Calculated properties

- GeBiSb3Te7 in P3m1: DFT (PBE) calculated smallest direct gap 0.189 eV
- NaLiSe in P4/nmm: DFT (LDA) calculated smallest direct gap 2.596 eV